Computed values

- α-cristobalite SiO2(101) with a single-silanol density of 4.9 nm⁻², band of the rock of CH3 bonded to C (mixed with the bend of CH bonded to two C and Hf; the higher in wavenumber of 2 such; 3 modes per cell) at the reacting site after the step O-H* + Hf(MeCp)2Me(OMe) → O-Hf(MeCp)2(OMe)* + CH4, A_cell = 1.6 nm²: PBEsol (remark: not checked against measurements; the product may have lower forms) infrared intensity per cell for polarization perpendicular to the surface 100 km/mol
- bare Si(001) slab with the (2×1) reconstruction, band of the Si-H stretch of SiH bonded to three Si (one mode per cell) at the reacting site after the step H2O(g) → OH* + H* (at the two atoms of one dimer (bare Si and bare Si)), A_cell = 2.4 nm²: PBEsol (remark: not checked against measurements; the product may have lower forms; rough, from few k-points) I_IR per cell (in-plane, x + y) 24 km/mol